First-principles data

U-Pb compound UPb2 (space group Cmmm), (100) surface, 4.5 Å film by PBEsol+SOC -> magnetic moment 0.5 μB per atom
Ca2PF (space group Pmmn), (010) surface, 10.6 Å film by hybrid DFT (HSE06) -> calculated direct gap Eg,dir 0.495 eV
scandium hafnium nitride (Sc3Hf5N8) (space group R-3m), neutral Hf antisite on the Sc site, 32-atom cell by DFT (r2SCAN) -> electronic DOS in a window of about ±0.4 eV centered on the Fermi energy 0.261 states/eV per atom
MgYSc4 (space group P4/mmm), (110) surface, 9.4 Å film by DFT (PBEsol) -> electronic DOS in a window of about ±0.2 eV centered on the Fermi energy 1.944 states/eV per atom
SO3 (sulfur trioxide) (space group P21/c), Nb incorporated on the S sublattice, 1 in 8 by DFT (LDA) -> calculated maximum bandgap in the neighbourhood of the Fermi energy 3.977 eV, calculated gap between the highest occupied and lowest unoccupied levels 0.424 eV
Mo-Ir compound MoIr5 (space group C2/m), (010) surface, 7.7 Å film by hybrid DFT (HSE06) (remark: doubtful: it includes the strain energy of another functional's geometry) -> E_surf 3.5 J m-2
Cu2SrBaS2F2 (space group P4mm), neutral F vacancy, 32-atom cell by hybrid DFT (HSE06) (remark: doubtful) -> net spin magnetic moment per cell 1 Bohr magnetons
Ta-Mo-Co compound Ta5Mo4Co (space group P4/mmm), (110) surface, 4.5 Å film by DFT (r2SCAN) -> workfunction 4.6 eV
Ca-Sc-Sn compound CaScSn6 (space group P4/mmm), Hf incorporated on the Ca sublattice, 1 in 4 by DFT (LDA) -> electronic DOS in a window of about ±0.4 eV centered on the Fermi energy 0.518 states/eV per atom
MnNiSe3 (space group R-3) by PBEsol+DMFT -> long-time d-shell moment in the paramagnet (maximum over sites) 2.918 Bohr magnetons, max. instantaneous d moment 3.228 Bohr magnetons
MnCd4S4Se (space group I-4) by hybrid DFT (HSE06) -> calculated band gap 1.9 eV
strontium indium germanide (Sr2In7Ge) (space group P-4m2), neutral native Sr interstitial, 30-atom cell, from the pure elements by r2SCAN+SOC (remark: doubtful: it includes the strain energy of another functional's geometry) -> ΔEf 2.7 eV
gold copper gallium oxide (AuCuGa2O4) (space group P-6m2), (11-20) surface, 7.5 Å film by DFT (PBEsol) -> E_surf 1.1 J m-2
Hf-Ta-Ir compound HfTaIr6 (space group Fm-3m) by PET-MAD-S 1.6 (machine-learned potential) -> shear modulus (VRH average) 193.4 GPa, Hill-averaged Young's modulus 464.9 GPa, frequency of the highest optical mode at Γ in the computed cell 199.1 cm-1, mixing energy relative to TaIr3 and HfIr3 in the Pm-3m structure -6.785 meV per atom, Poisson's ratio νH in the Hill approximation 0.202, longitudinal sound speed in the polycrystalline material 4.986 km/s
Sc2HfPd3Ge3 (space group Amm2), neutral Ge vacancy (next to 2 Hf, 3 Pd and 4 Sc), 36-atom cell by DFT (PBEsol) -> electronic DOS in a window of about ±0.4 eV centered on the Fermi energy 0.571 states/eV per atom
In-Sn compound In5Sn3 (space group P4/mmm) by vdW-DF -> electronic DOS in a window of about ±0.4 eV centered on the Fermi energy 0.469 states/eV per atom
Zr3SiN (space group Cmcm) by hybrid DFT (HSE06) (remark: doubtful: it includes the strain energy of another functional's geometry) -> formation energy from the elements -1.3 eV per atom
Ru-Ir-Co compound RuIr3Co2 (space group P-1) by DFT (r2SCAN) (remark: not the ground state; doubtful) -> mean atomic volume 13 Å³ per atom
silver copper aluminum selenide (Ag2CuAlSe4) (space group I-4), neutral Ag vacancy (site 1 of 2), 32-atom cell by r2SCAN+D3(BJ)-ATM -> electronic DOS in a window of about ±0.4 eV centered on the Fermi energy 0.689 states/eV per atom
Ba2GaSnAs (space group P21/m), (100) surface, 15.0 Å film by hybrid DFT (HSE06) -> conduction band minimum below the vacuum level 2.8 eV
Y4Zn3Sn (space group R-3m), (10-10) surface, 7.3 Å film by DFT (PBEsol) -> workfunction 3.4 eV
Mg2TeSe (space group P4/mmm) by DFT (r2SCAN) -> strong-absorption onset (α = 10 μm⁻¹) 3.469 eV, optical reflectivity at a wavelength of 589 nm 22.73 %, index of refraction at 589 nm 2.822, k (589 nm) 0.012, index of refraction at 193 nm 2.355, k (193 nm) 2.379
Ag-Ga-Al compound Ag2Ga3Al6 (space group R-3m), Hg incorporated on the Ga sublattice (site 1 of 2), 1 in 12 by SG4 (remark: doubtful: it includes the strain energy of another functional's geometry) -> substitution energy E_sub 0.4 eV
Ta-W-Cr compound Ta4WCr (space group P4/mmm) by r2SCAN-L -> electronic DOS in a window of about ±0.4 eV centered on the Fermi energy 1.058 states/eV per atom